Simulation summary

As2Te3O11 (P-1, #2) by G0W0 with spin-orbit coupling → theoretical band gap 5.42 eV